[HSE06] zircon (ZrSiO₄), Ru at the Si position: E_ZPL (hole capture, initial charge -1) = 3.67 eV, structural relaxation energy after a defect of charge -1 captures a hole = 0.97 eV, average vibrational quantum for hole capture by a center of charge -1 = 83 meV, S (Huang–Rhys, lower bound) for h⁺ capture at q = -1 = 11.6, classical barrier for nonradiative hole capture in charge state -1 = 1.89 eV, emission maximum assuming radiative hole capture by a center of charge -1 = 2.70 eV
[r2SCAN+rVV10] tetragonal SrTiO₃(001) (SrO termination), clean at the outset, carrying 7.4 adsorbed HBr per nm², 1.21 nm² surface cell (remark: a rebuilt layer, which a real surface needn't reach; from a provisional projection): avg. Br-Sr ICOHP (added Br bonded to 2 Sr, ≥1 of them over 0.6 Å above it) = -1.06 eV, ICOBI_avg(Br–Sr) for introduced Br bound to 2 Sr (the highest of them more than 0.6 Å above that Br) = 0.17
[PBEsol ΔSCF on HSE06 geometries] Si₃N₄ on the polar planes of Al₀.₂₅Ga₀.₇₅N, Ga atom (bonded to 4 N at 1.94 to 1.96 Å; 4.3 Å from the defect's centre; 5.9 Å into the Al0.25Ga0.75N from the interface at the metal face (0001) of Al0.25Ga0.75N) at interstitial H (charge +1; 3.9 Å into the Al0.25Ga0.75N from the interface at the metal face (0001) of Al0.25Ga0.75N) in a stack (remark: atoms' shifts narrowly missed their lab check; one small model of the interface): ΔBE (Ga 2p, same atom, with defect minus without) = 0.25 eV, initial-state contribution to the Ga 2p core-level shift relative to the same atom without the defect = 0.25 eV, contribution of final-state screening to the gallium 2p XPS shift compared with the same atom without the defect = 0.00 eV
[harmonic transition-state theory on r2SCAN+rVV10//rev-vdW-DF2] the reaction HCOOH* → HCO* + OH* on Mo(110) precovered with 2.7 N(CH3)2 per nm², 1.12 nm² cell (remark: the same calculation in rev-vdW-DF2 missed its lab check on clean surfaces' barriers; any barrier to entering the layer is left out): log₁₀ of the reaction probability per gas-surface collision at 300 °C, without blocking by the layer = 0.0
[PBEsol ΔSCF on r2SCAN geometries] MgO (magnesium oxide) (Fm3̄m), Na at the Mg position paired with B at the Mg position, charge 0, atom: Na with 6 O at 2.15 to 2.24 Å and 1 B at 2.44 Å, part of the defect (remark: such values missed their lab check, which had only other elements): Na 1s core-level binding energy shift relative to substitutional Na on the Mg site in charge state -1 = 0.84 eV
[rev-vdW-DF2] the reaction CH3OH* → CH3O* + H* on Rh(211) precovered with 1.7 (EtCp) per nm², 1.78 nm² cell (remark: this method missed its lab check on clean surfaces' barriers): Ea from the adsorbed reactant = 0.57 eV, reverse Ea relative to isolated adsorbed products = 1.08 eV
[HSE06] interstitial O atom close to the interface between Al₂O₃ and 4H-SiC(0001), d = 0.5 Å into a-Al₂O₃, interface 2 (4H-SiC C face, (0001̄)), 3Al bonded at charge 0, 4Al bonded at charge -2 (remark: one site in one model; the defect moves or rebonds away from this site; its depth differs with its charge): total spin magnetization in charge state -2 = 0.00 μB, shortest bond length of the O atom, to Al, charge state -2 = 1.861 Å, IAO partial charge on O (charge state -2) = -0.86 e
[r2SCAN+rVV10] SiN:H (Si-rich, amorphous, H content 13 at.%, model Si₅₂N₅₆H₁₆), one Ar atom, at one cell's bottleneck, in a ring of 8 Si and 5 N atoms, centred 1.39 Å from the nearest atom of the undisturbed glass, closest contact Ar to H 2.13 Å, at the transition state (remark: the glass is a bond-switching model): argon partial charge from Bader analysis = -0.06 e, displacement of the most displaced atom of the amorphous host = 1.43 Å, glass strain energy = 1.34 eV
[HSE06] S on As's site with added H near the interface of Al2O3 on As-terminated In0.5Ga0.5As(001), 4.0 Å deep in In₀.₅Ga₀.₅As, interface 1, top As-terminated In₀.₅Ga₀.₅As(001)/Al₂O₃ interface (remark: one site in one model; this method missed its lab check): isotropic 69Ga hyperfine splitting constant of the atom bearing the most spin density, in the +1 charge state = 3757.2 MHz
[harmonic transition-state theory on r2SCAN+rVV10//rev-vdW-DF2] dissociation of adsorbed N(CH₃)₂ into adsorbed CH₃NCH₂ and H on Co/Si-terminated CoSi(100) at a preadsorbed Si coverage of 12.8 nm⁻², surface cell area 1.17 nm² (remark: the same calculation in rev-vdW-DF2 missed its lab check on clean surfaces' barriers; the barrier may be too high, as the path starts above the reactants' lowest state; the surface itself rearranges; the slab's lower magnetic state isn't used): log10(k1/s⁻¹), forward step, T = 200 °C = -4.0, log10(k1/s⁻¹), forward step, T = 300 °C = -0.9, log10(k1/s⁻¹), forward step, T = 400 °C = 1.2
[G0W0@ωB97X-D3(BJ)//ωB97X-D3(BJ)] gaseous C2HF, name: fluoroacetylene (remark: not checked against measurements): vertical ionization energy from occupied level 4 (counted from the HOMO, degenerate levels as one) = 21.4 eV, vertical ionization energy from occupied level 5 (counted from the HOMO, degenerate levels as one) = 25.2 eV, vertical ionization energy from occupied level 6 (counted from the HOMO, degenerate levels as one) = 40.3 eV
[PBEsol on r2SCAN+rVV10 geometries] perovskite-type BaTiO₃ in which strontium replaces 2 of the barium atoms and hafnium replaces 2 of the titanium atoms in 8 formula units, one quasirandom supercell, relaxed to zero stress, Cm, pseudocubic axes chosen so that a ≤ b ≤ c (remark: not checked against measurements): average titanium Born charge along a = 6.13 e, average Born effective charge of Ti along the b axis = 6.13 e, mean cc component of the Born effective charge tensor of Ti = 5.50 e, average hafnium Born charge along a = 6.60 e, average Born effective charge of Hf along the b axis = 6.60 e, mean cc component of the Born effective charge tensor of Hf = 5.98 e